{"formula": "KLiTe", "sg": "P4/nmm", "case": "-1.5% biaxial strain in the (001) plane", "xc": "r²SCAN+D3(BJ)", "elastic strain energy [meV/atom]": 1.775, "half-trace of the in-plane stress tensor (compression negative) [GPa]": -0.647}